| compound | symmetry | functional | permittivity at 633 nm (ε1) | permittivity at 633 nm (ε2) |
|---|---|---|---|---|
| BaIr6In12 | R-3m | r²SCAN | -0.32 | 18 |
| Ca3Mg2Al | Cmmm | r²SCAN | -6.0 | 12 |
| Sc3SbN2 | P6_3/mmc | r²SCAN | -5.5 | 9.3 |
| ordered Ta0.5Nb0.5Mo | P4/mmm | r²SCAN | -3.1 | 18 |